Computed values

Compound  Space group  System  Theory  Remark  Result
cubic Laves phase YCo2  Fd-3m  -  r²SCAN+SOC  -  mean density of states in a window of roughly ±0.4 eV centred on EF 0.809 states/eV per atom; highest spin moment of any atom 1.333 μB; magnitude of the largest atomic orbital magnetic moment 0.072 μB
Zr2Cu2GeSiSb2  P-4m2  neutral Zr antisite on the Ge site (Zr_Ge), 32-atom supercell  DFT (LDA)  -  mean density of states in a window of roughly ±0.4 eV centred on EF 0.390 states/eV per atom
MgRhCoSi  F-43m  neutral Mg antisite on the Co site (Mg_Co), 32-atom supercell  DFT-PBEsol  -  mean density of states in a window of roughly ±0.4 eV centred on EF 0.446 states/eV per atom
SrAg2GeSi  I4mm  As substituting for Si, 1 in 5  vdW-DF-cx  -  mean density of states in a window of roughly ±0.4 eV centred on EF 0.296 states/eV per atom
Nb5Te4  I4/m  substitutional Se impurity at the Te site (Se_Te), substitution level 1/12  rev-vdW-DF2  -  mean density of states in a window of roughly ±0.4 eV centred on EF 0.646 states/eV per atom
Hf5Al2N3  R-3m  neutral Al vacancy (V_Al), 40-atom supercell  r²SCAN+SOC  -  mean density of states in a window of roughly ±0.4 eV centred on EF 0.392 states/eV per atom
Ru2CoNi  P-6m2  neutral Ni antisite on the Ru site (Ni_Ru), 36-atom supercell  DFT (r2SCAN)  -  mean density of states in a window of roughly ±0.4 eV centred on EF 1.089 states/eV per atom; spin polarization near the Fermi level 12.23 %; highest spin moment of any atom 1.836 μB
LaRu4B4  P42/n  Ca substituting for La, 1 in 4  r²SCAN+SOC  -  mean density of states in a window of roughly ±0.4 eV centred on EF 0.529 states/eV per atom
Mo3VS3Te5  P1  substitutional Bi impurity at the Mo site (Bi_Mo) (site 1 of 3), substitution level 1/6  rVV10  doubtful: it relaxed to a cell whose proportions differ from the given one's by over 8%  mean density of states in a window of roughly ±0.4 eV centred on EF 0.558 states/eV per atom
Hf3S5Te  P3m1  -  r²SCAN+SOC  doubtful  mean density of states in a window of roughly ±0.4 eV centred on EF 0.183 states/eV per atom
Ti6Ir7Al16  Fm-3m  -  r²SCAN-L  doubtful  mean density of states in a window of roughly ±0.4 eV centred on EF 0.518 states/eV per atom
Zr3O  R-3c  -  DFT (r2SCAN)  -  mean density of states in a window of roughly ±0.4 eV centred on EF 0.523 states/eV per atom
LaRh2Si2N  I4/mmm  substitutional F impurity at the N site (F_N), substitution level 1/5  r²SCAN+rVV10  -  mean density of states in a window of roughly ±0.4 eV centred on EF 0.332 states/eV per atom
Ta11Mo5  Pm  neutral Ta vacancy (site 5 of 8), 32-atom cell  HSE12s  -  mean density of states in a window of roughly ±0.4 eV centred on EF 0.825 states/eV per atom
In4AsSb3  P-1  -  hybrid DFT (HSE06)  -  mean density of states in a window of roughly ±0.4 eV centred on EF 0.473 states/eV per atom
V3B2  P4/mbm  substitutional Zn impurity at the vanadium site (Zn_V) (12-fold site), substitution level 1/18  AM05  -  mean density of states in a window of roughly ±0.4 eV centred on EF 0.431 states/eV per atom
YIn3N4  Pm-3m  neutral Y self-interstitial (Y_i), 32-atom supercell  DFT-PBEsol  -  mean density of states in a window of roughly ±0.4 eV centred on EF 0.114 states/eV per atom
LaRu2Sb2  P4/nmm  -  DFT-PBEsol  -  mean density of states in a window of roughly ±0.4 eV centred on EF 0.650 states/eV per atom
CaAg4Al8Si  P4mm  neutral Si-on-Ag antisite (site 2 of 4), 28-atom cell  DFT (r2SCAN)  -  mean density of states in a window of roughly ±0.4 eV centred on EF 0.271 states/eV per atom
SnGe3Si  Cm  neutral Si vacancy (V_Si) (site 2 of 2), 30-atom supercell  DFT-PBEsol  doubtful: it relaxed to a cell whose proportions differ from the given one's by over 8%  mean density of states in a window of roughly ±0.4 eV centred on EF 0.255 states/eV per atom
Zr3MnAl3Si2  P-62m  neutral Zr vacancy, 27-atom cell  DFT (LDA)  -  mean density of states in a window of roughly ±0.4 eV centred on EF 0.628 states/eV per atom; spin polarization near the Fermi level -7.34 %; total magnetization of the cell 1.34 μB; highest spin moment of any atom 1.716 μB
Hf6RuS  P-1  -  hybrid DFT (HSE06)  -  mean density of states in a window of roughly ±0.4 eV centred on EF 0.427 states/eV per atom
Ir2Rh9Pt  P4/mmm  -  DFT (r2SCAN)  -  mean density of states in a window of roughly ±0.4 eV centred on EF 1.260 states/eV per atom
Bi2Te3-type indium sesquitelluride  -  substitutional Ge impurity at the Te site (Ge_Te) (6-fold site), substitution level 1/21  rev-vdW-DF2  -  mean density of states in a window of roughly ±0.4 eV centred on EF 0.487 states/eV per atom
Zr4AuGa  P4/mcc  neutral Ga self-interstitial (Ga_i), 24-atom supercell  OFR2  -  mean density of states in a window of roughly ±0.4 eV centred on EF 1.010 states/eV per atom
Mg2Ir2Si  C2/m  substitutional Au impurity at the Ir site (Au_Ir), substitution level 1/12  DFT (LDA)  -  mean density of states in a window of roughly ±0.4 eV centred on EF 0.393 states/eV per atom
2H-tantalum disulphide  P63/mmc  substitutional Sn impurity at the Ta site (Sn_Ta), substitution level 1/8  DFT (r2SCAN)  doubtful: the cells may differ in a second way, such as a distortion that only some of them made, so their differences needn't come from the stated change  mean density of states in a window of roughly ±0.4 eV centred on EF 0.457 states/eV per atom
WC-type tantalum(III) nitride  -  substitutional Rh impurity at the Ta site (Rh_Ta), substitution level 1/18  HISS  -  mean density of states in a window of roughly ±0.4 eV centred on EF 0.040 states/eV per atom
NbPdSi  Pnma  -  LAK  -  mean density of states in a window of roughly ±0.4 eV centred on EF 0.515 states/eV per atom
La3BiSe2  P-3m1  substitutional I impurity at the Se site (I_Se), substitution level 1/8  hybrid DFT (HSE06)  -  mean density of states in a window of roughly ±0.4 eV centred on EF 0.389 states/eV per atom
ScPd6Sb  P4/mmm  -  SOGGA  -  mean density of states in a window of roughly ±0.4 eV centred on EF 0.415 states/eV per atom
SrPtAu11  P-1  -  MS-B86bl  -  mean density of states in a window of roughly ±0.4 eV centred on EF 0.285 states/eV per atom